Calculated properties

formula; symmetry; case; functional; remark; result
okayamalite (Ca₂B₂SiO₇); -; Sr_{Ca} center, 1/8 substitution; DD-r2SCANH; -; "theoretical largest energy gap near the Fermi level 9.450 eV; theoretical HOMO-LUMO energy gap ΔE_HL 9.450 eV"
Ga1 Ir2 Ta1; I4/mmm; (100) facet, 8.0 Å thick film; DFT-r2SCAN; -; E_vac − E_F 4.97 eV
ordered Sn₀.₁₂₅Ge₀.₅₆₂₅Si₀.₃₁₂₅; Cm; Ga_{Ge} center (site 2 of 9), 1/27 substitution; DFT-HSE06; -; ΔE_sub 0.18 eV
Ba3PtAs4; C2/m; Au substituting for Pt, 1 in 5; DFT-PBEsol; doubtful; ΔE_sub 0.81 eV